{"compound": "InAlP₂", "space_group": "P4̄m2, #115", "system": "Se_P", "method": "DD-RSH-CAM", "remark": "a further charge may be stable; this method missed its lab check", "highest thermodynamically stable charge state [e]": 1, "lowest stable charge state q [e]": 0.00}
{"compound": "cubic SrTiO₃", "system": "Re_Ti", "method": "r2SCAN with HSE06 band edges", "remark": "a further charge may be stable", "highest thermodynamically stable charge state [e]": 3}
{"compound": "α-TeO2", "space_group": "P41212", "system": "Ag on Te's site", "method": "r2SCAN with HSE06 band edges", "highest thermodynamically stable charge state [e]": 1, "lowest stable charge state q [e]": -3}
{"compound": "rhombohedral LaAlO₃", "space_group": "R3̄c, #167", "system": "Nᵢ", "method": "DD-RSH-CAM", "remark": "a lower state may be missing; a further charge may be stable; this method missed its lab check", "highest thermodynamically stable charge state [e]": 3}
{"compound": "Al₂SbAs", "space_group": "P4̄m2, #115", "system": "Zr_Al, an ordered alloy", "method": "DD-RSH-CAM", "remark": "a further charge may be stable; this method missed its lab check", "highest thermodynamically stable charge state [e]": 1, "lowest stable charge state q [e]": 0.00}
{"compound": "InAl₃P₄", "space_group": "P4̄3m, #215", "system": "Sb_Al, an ordered alloy", "method": "HSE06 hybrid DFT", "highest thermodynamically stable charge state [e]": 2}
{"compound": "GaAl₇N₈", "space_group": "Cm, #8", "system": "K_Al, an ordered alloy, on the 2a site with 4 N neighbours at a mean 1.90 Å", "method": "r2SCAN with HSE06 band edges", "remark": "a lower state may be missing; a further charge may be stable", "highest thermodynamically stable charge state [e]": 0.00, "lowest stable charge state q [e]": -2}
{"compound": "tellurobismuthite (Bi₂Te₃)", "system": "Pt_Bi", "method": "HSE06 hybrid DFT", "remark": "a further charge may be stable; this method missed its lab check", "highest thermodynamically stable charge state [e]": 1, "lowest stable charge state q [e]": -1}
{"compound": "tellurantimony (Sb₂Te₃)", "system": "Ni_Sb", "method": "DD-RSH-CAM", "remark": "a further charge may be stable; this method missed its lab check", "highest thermodynamically stable charge state [e]": 0.00, "lowest stable charge state q [e]": -1}
{"compound": "InAl₇N₈", "space_group": "Cm, #8", "system": "Pt_Al, an ordered alloy, on the 2a site with 4 N neighbours at a mean 1.91 Å", "method": "HSE06 hybrid DFT", "highest thermodynamically stable charge state [e]": 2, "lowest stable charge state q [e]": -3}
{"compound": "Aurivillius-phase SrBi₂Ta₂O₉", "space_group": "Cmc2₁, #36", "system": "W_Sr", "method": "r2SCAN with HSE06 band edges", "remark": "a further charge may be stable", "highest thermodynamically stable charge state [e]": 4, "lowest stable charge state q [e]": 0.00}
{"compound": "GaAlSb₂", "space_group": "P4̄m2, #115", "system": "Znᵢ, an ordered alloy", "method": "HSE06 hybrid DFT", "remark": "a further charge may be stable; a lower state may be missing; this method missed its lab check", "highest thermodynamically stable charge state [e]": 1, "lowest stable charge state q [e]": 0.00}